Calculated properties

* 4H-SiC in P63mc, substitutional vanadium impurity at the silicon site, at the k site of Si, total magnetic moment 1 μ_B for q = 0 and 2 μ_B for q = -1: HSE06 + one-dimensional multiphonon theory (remark: from an extrapolated curve; other routes probably dominate; such values missed their lab check badly, and real capture can be far faster) direct multiphonon hole capture cross-section at 300 K, charge state -1 1.2e-22 cm², direct multiphonon hole capture cross-section at 150 K, charge state -1 1.6e-22 cm², direct multiphonon hole capture cross-section at 450 K, charge state -1 2.1e-22 cm², direct multiphonon hole capture coefficient at 300 K for the defect in charge state -1 1.1e-15 cm³/s, Ea of the hole-capture cross-section σp(T) around 300 K (initial charge state q = -1) 0.01 eV
* Zn(C2H5)2 adsorbed on Ir(111) with an Zn precoverage of 15.5 nm⁻², cell cross-section 1.03 nm^2: RPBE//rev-vdW-DF2 (remark: the same calculation in rev-vdW-DF2 missed its lab check on clean surfaces; an adsorbed state may be short-lived; it may split as it lands) change in adsorption energy relative to the clean surface (positive = weaker binding) 0.53 eV
* Si(100)-(2×1) surface with every surface dimer terminated by one F per atom, etch step F2(g) → F (on a further Si and a further Si) + F (on the site's own Si), with the surface's Si-Si parted (the first reaction of F2 near the Si-Si back bond of (*Si)2SiF2; once the site has reacted with 1 F2), 1.18 nm^2 surface supercell: transition-state theory on r2SCAN+rVV10 (remark: this method missed its lab check on barriers; another bond may react more easily; the saddle may be that of another motion) log10(rate/s⁻¹) per free site, from the gas at 1 Torr and 25 °C 4.9, log10(rate/s⁻¹) per free site, from the gas at 1 Torr and 250 °C 4.2, log10(rate/s⁻¹) per free site, from the gas at 1 Torr and 600 °C 3.9
* β-Si3N4(0001) with 6.0 NH2 and 6.0 NH per nm², N atom (in C6H20N4Ta; bonded to 2 C and Ta; one of 3 alike) of the adsorbed product of the step N-Ta(NMe2)4* + NH3 → N-Ta(NH2)(NMe2)3* + HNMe2 (earlier: Ta(NMe2)5 binds at N-H and loses NMe2 as HNMe2), coverage 0.67 per nm²: r2SCAN ΔSCF on r2SCAN+rVV10 geometries (remark: its lab check passed, but had no case like this; the product may have lower forms) N 1s BE (vs. E_vac of the adsorbate-free surface, one-point calibration to experiment) 401.97 eV, ΔEB(N 1s) relative to the substrate line 1.55 eV, ΔBE_initial(N 1s) vs. substrate peak 1.38 eV, final-state component of the N 1s CLS (referenced to the substrate line) 0.17 eV
* a-In-Zn-O (cation ratio In:Zn = 1:3), O atom (neighbours Zn at 1.97 Å (which has 4 O), Zn at 2.05 Å (4 O), In at 2.15 Å (4 O), In at 2.21 Å (6 O); 3.51 Å from the defect) at an O vacancy (charge +1; the missing O was bonded to 1 In and 3 Zn; nearest metals In at 1.9 Å, Zn at 2.0 Å, Zn at 2.1 Å, Zn at 2.3 Å and Zn at 3.4 Å): HSE06 on r2SCAN geometries (remark: not checked against measurements; a learned potential made the glass; it may ionize in a larger cell; this form is never the stable one in HSE06) one-third of the trace of the ¹⁷O hyperfine tensor -32.5 MHz, smallest-magnitude ¹⁷O A-tensor principal component -25.5 MHz, principal value of A(¹⁷O) with the second-largest magnitude -25.7 MHz, largest-magnitude ¹⁷O A-tensor principal component -46.4 MHz
* gaseous IrClBr2, name: dibromochloroiridium: ωB97M-V//ωB97X-D3(BJ) (remark: not checked against measurements) ionization energy without geometry relaxation 9.52 eV, vertical first electron affinity 3.32 eV
* monoclinic HfO2, substitutional iron impurity at the hafnium site, charge -2, spin 2, about C1 symmetry, nucleus: O with 2 Hf at 1.98 to 2.05 Å and 1 Fe at 2.09 Å, 2.09 Å from the atom with the most spin: DFT-HSE06 integrated p spin density inside the atomic PAW sphere 0.023 electrons
* elementary step SiH2N(CH3)2* + * → N(CH3)2* + SiH2* on Si-terminated Mo5Si3(110): harmonic transition-state theory on optB88-vdW//rev-vdW-DF2 (remark: the same calculation in rev-vdW-DF2 missed its lab check on barriers) log₁₀ of the forward rate constant kf (s⁻¹) at 200 °C 3.3, log₁₀ of the forward rate constant kf (s⁻¹) at 300 °C 4.9, log₁₀ of the forward rate constant kf (s⁻¹) at 400 °C 6.1, log₁₀(k_−1/s⁻¹), reverse step, per site with θ = 1 for each reacting adsorbate, T = 300 °C 3.6
* isolated system of one neutral sulfur atom and one neutral iron atom, lowest electronic state found, relative to the separated-atom limit: scalar-relativistic LDA (remark: not checked against measurements) V(r = 0.5 Å) 814.1 eV, V(r = 0.6 Å) 470.8 eV, V(r = 0.7 Å) 273.6 eV, V(r = 0.8 Å) 153.4 eV, V(r = 0.9 Å) 87.77 eV, V(r = 1 Å) 52.24 eV
* isolated system of one neutral fluorine atom and one neutral antimony atom, lowest-energy electronic solution found, classical scattering integral over the repulsive part of the pair potential, F impact on Sb at rest, energy as E_lab: scalar-relativistic r2SCAN (remark: not checked against measurements) nuclear stopping cross section per target atom at a projectile energy of 116 eV 87.6 eV Å², nuclear stopping cross section per target atom at a projectile energy of 347 eV 158 eV Å², nuclear stopping cross section per target atom at a projectile energy of 1156 eV 259 eV Å², nuclear stopping cross section per target atom at a projectile energy of 3468 eV 360 eV Å²
* InP, substitutional nitrogen impurity at the phosphorus site, charge 0, Td symmetry, local vibrational mode: the only one, 3-fold degenerate: HSE06 at r2SCAN's lattice harmonic vibrational frequency (64-site supercell, single k-point) 446 1/cm
* transition state in the aqueous oxidation of the Ge-H bond of Ge(GeH3)3-H (a cluster model of germanium) by HO2⁻, 3 further explicit waters, etchant at 1 mol/L, one-step oxidation; at this point: Ge-O forms, H-O forms, Ge-H breaks and O-O breaks: B3LYP-D4/C-PCM internuclear distance of the scissile Ge–H bond to the leaving group 1.658 Å, absolute value of the imaginary frequency 740 1/cm, d(Ge–O) of the forming bond 2.888 Å, angle of the bond being formed to the leaving-group bond 10 deg
* Si-N hydrolysis reaction, assisted by H2PO4⁻, in aqueous etching of silicon nitride (modeled as a Si(OH)3-NHSiH3 cluster), 3 additional explicit water molecules, 1 M etchant, associative mechanism: r2SCAN-D4/SMD//B3LYP-D4 (remark: this method missed its lab check; in ωB97M-V/SMD it lies below a neighboring minimum, so is no barrier from that side) G(TS2) − G(separated reactants) for H transfer at 25 °C 20.0 kJ/mol
* V_O defect in amorphous InGaZnO4 generated with a cooling rate of 270 K/ps, EF at the CBM, referenced to ½O2: HISS (remark: a learned potential made the glass; not checked against measurements; some of its traps are shallow in r2SCAN, and may ionise in a larger cell) standard deviation of the defect formation energy across sites (q = 0) 0.50 eV
* c-[C(C(C)(CH3))CHCC(CH2)CHCH]* + O* → c-[C(C(C)(CH3))CCC(CH2)CHCH]* + OH* on Ru(0001): r2SCAN+rVV10//rev-vdW-DF2 (remark: not checked against measurements) reaction energy for separately adsorbed reactants and products 1.14 eV
* organosilicate glass (SiCOH) with two methyl groups to three Si (modelled as Si27C18O45H54), reaction Si-CH3 + NH3 → Si-NH2 + CH4 of one molecule with one Si-CH3 bond, at one 1.84 Å bond picked as typical, with the attacked Si bonded to 3 O and 1 C, and the leaving C to 3 H and 1 Si at angles of 109°, 110° and 113° to the bond: rev-vdW-DF2 on r2SCAN+rVV10 geometries (remark: barely checked against measurements; the glass is a bond-switching model; probably about 0.2 eV too low, to judge by coupled cluster on molecules) ETS (vs. free gas + empty glass) 2.23 eV, transition-state energy above the molecule's lowest state beside the bond 2.43 eV
* CH2CC adsorbed on the Ni/Si-terminated NiSi(111) surface: rev-vdW-DF2 (remark: this method missed its lab check) ΔE_form (ref. CH4(g) and H2(g)) 3.76 eV
* gas-phase reaction CoCl2(tmeda) + HF → CoFCl(tmeda) + HCl, tmeda: tetramethylethylenediamine: r2SCAN-D4//PBE0-D3(BJ) (remark: not checked against measurements; the saddle lies below the separated products; the barrier from the reactants' complex may be much higher) single-step enthalpy of the transition state relative to separated reactants at 298 K 2.9 kJ/mol
* amorphous In-Ga-Zn oxide (In:Ga:Zn = 2:1:2), In atom (neighbours O at 2.10, 2.10, 2.19, 2.20, 2.23 and 2.31 Å; nearest metal Ga at 3.04 Å; 4.02 Å from the defect) at an O vacancy (charge +1; the missing O was bonded to 2 Ga and 1 Zn; nearest metals Ga at 1.6 Å, Ga at 1.9 Å, Zn at 2.1 Å, Zn at 3.0 Å and In at 3.2 Å): DFT-r2SCAN (remark: a learned potential made the glass; this form is never the stable one in HSE06) s-orbital spin population in the atom's PAW sphere 0.001 electrons, p component of the local spin magnetization in the PAW sphere 0.000 electrons, atomic d spin population ρd within the PAW radius 0.000 electrons
* reaction Ti(N(CH3)2)2(NH)Cl2* → Ti(N(CH3)2)2(NH)Cl* + Cl* on N/Ti-terminated TiN(100): harmonic transition-state theory on RPBE//rev-vdW-DF2 log₁₀ of the forward rate constant kf (s⁻¹) at 200 °C 8.3, log₁₀ of the forward rate constant kf (s⁻¹) at 300 °C 9.1, log₁₀ of the forward rate constant kf (s⁻¹) at 400 °C 9.7, log₁₀(k_−1/s⁻¹), reverse step, per site with θ = 1 for each reacting adsorbate, T = 300 °C 6.4
* Zn0.67Mg0.33O in the wurtzite structure with 4.17% of its O atoms removed without charge compensation, zero pressure, one Zn32Mg16O46 SQS: r2SCAN+rVV10 mean Z*⊥(Zn), perpendicular to c 1.95 e, mean c-axis Born effective charge of Zn 2.03 e, mean Z*⊥(Mg), perpendicular to c 1.92 e, mean c-axis Born effective charge of Mg 1.97 e, mean Z*⊥(O), perpendicular to c -2.03 e, mean c-axis Born effective charge of O -2.10 e
* (101) surface of α-cristobalite SiO2 bearing 2.4 trimethylsiloxy and 2.4 OH groups per square nanometer, In atom (bonded to 3 C, and to O of the surface) of intact adsorbed InMe3, coverage 0.61 × 10¹⁴ cm⁻²: r2SCAN on r2SCAN+rVV10 geometries (remark: one of several forms of this termination) net Bader charge of the indium atom in the ground state 1.25 e, In Bader charge (core-hole state, incl. hole charge) 1.62 e, core-hole-induced increase in the adsorbate's Bader electron count (overestimates CT) 0.13
* migration of the H atom from a deeper site toward the Al-terminated (110) surface of Al3Ta, 1.4 at./nm² of H, subsurface-to-surface migration between the most stable sites, starting depth up to 2.15 Å, not corrected for tunneling: r2SCAN+rVV10 + harmonic transition-state theory on rescaled rev-vdW-DF2 geometries and vibrations (remark: not checked against measurements) rate constant at 200 °C expressed as log₁₀(k/s⁻¹) 9.5, rate constant at 300 °C expressed as log₁₀(k/s⁻¹) 10.1, rate constant at 400 °C expressed as log₁₀(k/s⁻¹) 10.6
* [Au(NH3)2(H2O)2]^3+ + NH3 <=> [Au(NH3)3(H2O)]^3+ + H2O (aqueous): ωB97M-V/SMD//B3LYP-D4 with 12 explicit outer waters plus a DLPNO-CCSD(T) correction found without them (remark: the same calculation in ωB97M-V/SMD missed its lab check; the method's mean absolute error on like measurements is 2.3 log units; a structure keeps a stray imaginary mode) base-10 logarithm of the binding constant K at 25 °C 14.0